{"compound": "MgCd2Tl", "space_group": "I4/mmm", "method": "r2SCAN meta-GGA", "ΔEf [eV per atom]": 0.01}
{"compound": "YHf3N4", "space_group": "Cmmm", "method": "r2SCAN meta-GGA", "ΔEf [eV per atom]": -1.91}
{"compound": "HfSe2S3", "space_group": "Cmcm", "method": "r²SCAN+rVV10", "ΔEf [eV per atom]": -0.70}
{"compound": "Pb2(C2O4)F2", "space_group": "C2/m", "method": "r²SCAN+rVV10", "ΔEf [eV per atom]": -1.69}
{"compound": "Tl2LuInTe4", "space_group": "I-42m", "method": "HSE06 hybrid DFT", "ΔEf [eV per atom]": -0.73}
{"compound": "Na5LiSi2O7", "space_group": "P1", "method": "r2SCAN meta-GGA", "ΔEf [eV per atom]": -2.38}
{"compound": "PbGe7Te8", "space_group": "R3m", "method": "r²SCAN+rVV10", "ΔEf [eV per atom]": -0.08}
{"compound": "CsPb2LaF8", "space_group": "P-3m1", "method": "HSE06 hybrid DFT", "ΔEf [eV per atom]": -3.08}
{"compound": "LiMgMn2Ni4", "space_group": "P4/mmm", "method": "r2SCAN meta-GGA", "ΔEf [eV per atom]": -0.14}
{"compound": "Sm4Mg13Ni4Cd3", "space_group": "Amm2", "method": "r2SCAN meta-GGA", "ΔEf [eV per atom]": -0.18}
{"compound": "fluorite-type BaF2", "method": "DFT (PBE)", "ΔEf [eV per atom]": -3.89, "experimental value": "formation enthalpy -286.9 kcal/mol (single crystal, 298 K)"}
{"compound": "NaAgTiF6", "space_group": "P-31c", "method": "r2SCAN meta-GGA", "ΔEf [eV per atom]": -3.00}